Simulation summary

BaAl2As2 [P63/mmc] | DFT (LDA) | energy of formation -0.7 eV/atom
zinc diiodide (ZnI2) [#1], Te-on-I substitution (TeI) | the study of a defect (r²SCAN+rVV10, against HSE06's band edges, with one trapped carrier's self-interaction removed) | defect's formation energy in mid-gap, under the growth that favours it 0.21 eV
WIr8Tl [#65] | DFT (r2SCAN) | density 19.68 g/cm³ | cohesive energy 6.75 eV/atom | states at Fermi level 0.647 per eV per atom
CsSe3S3 [#2] | r²SCAN+rVV10 | density 3.61 g/cm³ | energy above competing phases 66 meV/atom | cohesive energy 2.91 eV/atom
Ga31ZrO48 [#8] | DFT (r2SCAN) | density 5.88 g/cm³ | energy above competing phases 38 meV/atom | cohesive energy 4.98 eV/atom | states at Fermi level 0.02 per eV per atom
BaYb4Te5(10-17) surface [#166] | r²SCAN+rVV10 | surface energy 0.6 J/m2
NaSrBi2Se4 [I-4m2] | r²SCAN+rVV10 | density 6.29 g/cm³ | energy above competing phases 68 meV/atom | cohesive energy 3.41 eV/atom | states at Fermi level 0.23 per eV per atom
Ba4Zr3O9(TeO3) [#160] | r²SCANh | computed band gap 3.4 eV
NiPd2 [P-3m1], (01-11) surface | DFT (r2SCAN) | surface energy 1.6 J/m2
NiGaGe [#166] | DFT-PBEsol | bulk modulus 119 GPa
ZnGa3TiN5 [#1] | r²SCANh | computed least direct gap 3.55 eV | density 5.65 g/cm³ | energy above competing phases 48 meV/atom
DyPaO4 [#123] | hybrid DFT (HSE06) (remark: 4f levels left out) | computed least direct gap 4.31 eV
Ba2ScZrSn2 [#115] | r²SCAN+rVV10 | bulk modulus 36 GPa
NiPtSi2 [#11] | DFT (r2SCAN) | volume 14 Å³/atom
Li6MgTe4 [#227] | r²SCAN+rVV10 | energy of formation -1.1 eV/atom
ScRh3Ge2 [#194] | DFT (r2SCAN) | energy of formation -0.8 eV/atom
Rb2Sr3Si4Te4O24 [#148] | hybrid DFT (HSE06) | computed least direct gap 5.47 eV
MgAs2O4 [P42/mbc] | hybrid DFT (HSE06) | computed least direct gap 4.16 eV
Hg2Zn2TeSe3 [#5] | hybrid DFT (HSE06) | computed least direct gap 0.93 eV | computed band gap with spin-orbit coupling 0.78 eV
LiSbTeO6 [#163] | DFT (r2SCAN) | density 5.32 g/cm³ | energy above competing phases 0 meV/atom
Be4ZrN4 [#15] | hybrid DFT (HSE06) | computed band gap 2.9 eV
SiB4CP4(1 0 -1) surface [#8] | r²SCAN+rVV10 (remark: may be polar) | surface energy 2.6 J/m2
magnesium boronitride (Mg3BN3) [#123] | DFT (r2SCAN) | bulk modulus 124 GPa
GeSi3C4 [Pmn21] | r²SCAN+rVV10 | density 3.98 g/cm³ | energy above competing phases 89 meV/atom | cohesive energy 6.32 eV/atom
Co2Ga2GeAs(01-12) surface [#160], non-spin-polarized | DFT (r2SCAN) | surface energy 1.0 J/m2
Nb2Fe3Co9P7 [#174] | DFT (r2SCAN) | mean surface energy of the equilibrium shape 2.07 J/m² | flatness of the equilibrium shape 1 | elongation of the equilibrium shape 1 | sphericity of the equilibrium shape 0.95 | formation energy of a 5 nm particle -0.421 eV per atom
NdBi11SbOSe7 [#8] | DFT (r2SCAN) | energy of formation -0.5 eV/atom
zinc-blende gallium(III) arsenide | SCAN | computed least direct gap 0.72 eV; vs experimental value: band gap = 1.42 eV (300 K, bulk)
In6Se7 [#11] | r²SCAN+rVV10 | net moment 0.0 μB/atom
La2Al2B9 [#139] | DFT-PBEsol | shear modulus 94 GPa | Young's modulus 232 GPa
LaBeGe [#194] | DFT (r2SCAN) | bulk modulus 82 GPa
LiBaAl3N4 [#88] | G0W0 with the Bethe-Salpeter equation (from r²SCAN) (remark: estimated for the indirect exciton, with the direct one at 3.96 eV) | computed optical gap by G0W0 and the Bethe-Salpeter equation 3.80 eV